[r2SCAN] Y6AlCr2N3 (C2/m, monoclinic) (remark: not the ground state): average distance from Cr to its 12 nearest neighbors = 3.338 Å, average distance from Al to its 12 nearest neighbors = 3.334 Å